Calculated properties

Compound & Case & Method & Remark & Result \\
\hline
free-standing Al2O3(010) (θ parent phase, C2/m, thickness of 10 cation layers) & top and bottom surfaces each with 6 H2O added per 64 Å², Miller indices of the 11.8 × 2.9 × 5.6 Å cell & LDA on r²SCAN+rVV10 geometries & not checked against measurements; sensitive to the arrangement of H & magnitude of the vacuum-level step across the film 0.00 eV \\
a free-standing (101) film of 8 cation layers cut from monoclinic (P21/c) ZrO2 & with 3 H2O taken up on each face per 42 Å² cell & PBEsol on r²SCAN+rVV10 geometries & not checked against measurements; sensitive to the arrangement of H & magnitude of the vacuum-level step across the film 0.01 eV \\
unsupported 8-cation-layer Hf0.5Zr0.5O2 (011) slab cleaved from the monoclinic P21/c phase & interleaved Hf and Zr planes, top and bottom surfaces each with 1 NH3 adsorbed per 38 Å² cell & r²SCAN+rVV10 & not checked against measurements; sensitive to the arrangement of H & magnitude of the vacuum-level step across the film 0.03 eV; ionisation potential shift relative to the clean slab (measured from the bulk valence band maximum, averaged over the two faces) -0.17 eV \\
freestanding HfO2 membrane with (010) faces and 6 cation layers, derived from the centrosymmetric Pbcn polymorph & top and bottom surfaces each with 2 H2O added per 25 Å², Miller indices of the 4.9 × 5.7 × 5.2 Å cell & LDA on r²SCAN+rVV10 geometries & not checked against measurements; it may have no barrier to the lower form; sensitive to the arrangement of H; only metastable & magnitude of the vacuum-level step across the film 0.03 eV \\